Simulation summary

We ran LAK on r2SCAN geometries on an O atom (bonded to 2 In and 1 Ga; 2.83 Å from the defect) at an O vacancy holding one H (charge -1; as H on metal; the missing O was bonded to 3 In and 1 Zn; nearest metals Zn at 1.6 Å, In at 1.9 Å, In at 2.4 Å, In at 2.4 Å and Ga at 3.5 Å) in amorphous InGaZnO4 (remark: such values missed their lab check; a learned potential made the glass; metals trap two of the electrons, and in HSE06 such forms are almost never as stable as charge +1) and found that its electric quadrupole coupling constant C_Q of the O-17 nucleus is 5.12 MHz.